At the HSE level, Ga-on-As substitution close to the Al₂O₃/In₀.₅Ga₀.₅As(001) interface, In₀.₅Ga₀.₅As cation-terminated (d = 2.6 Å from interface 1 on the In₀.₅Ga₀.₅As side, upper In₀.₅Ga₀.₅As (001) face with cation termination contacting Al₂O₃, 2×Ga + 2×In coordination) (remark: one site in one model; one charge is only metastable; includes a wider rearrangement of the stack; this method missed its lab check) shows a defect level above the In₀.₅Ga₀.₅As VBM for a change of charge from -1 to -2 with atoms frozen in the initial-state geometry of 1.34 eV, a Franck-Condon shift in the final state of the -1 → -2 charge transition of 0.39 eV, a defect level above the In₀.₅Ga₀.₅As VBM for a change of charge from -2 to -1 with atoms frozen in the initial-state geometry of 0.61 eV, a Franck-Condon shift in the final state of the -2 → -1 charge transition of 0.34 eV and an offset ΔQ of the potential energy minima in the configuration coordinate diagram, -1/-2 of 4.4 amu^½ Å.
According to HSE, V_Ga close to the coherent In₀.₅Ga₀.₅As/InP(001) heterointerface, In₀.₅Ga₀.₅As strained to InP (in In₀.₅Ga₀.₅As, 8.1 Å from interface 1, bonded to 4 As atoms) (remark: one site in one model; one charge is only metastable; this method missed its lab check) has a defect level above the In₀.₅Ga₀.₅As VBM for a change of charge from -2 to -3 with atoms frozen in the initial-state geometry of 0.68 eV, a Franck-Condon shift in the final state of the -2 → -3 charge transition of 0.14 eV, a defect level above the In₀.₅Ga₀.₅As VBM for a change of charge from -3 to -2 with atoms frozen in the initial-state geometry of 0.42 eV, a Franck-Condon shift in the final state of the -3 → -2 charge transition of 0.12 eV and an offset ΔQ of the potential energy minima in the configuration coordinate diagram, -2/-3 of 2.7 amu^½ Å.